Simulation summary

Task: estimate the MS-PBEl result for Sc3Se2S2 in C2/m (+3% isotropic strain within the (001) plane).
Answer: density of states within about 0.2 eV of the Fermi energy 0.312 states/eV per atom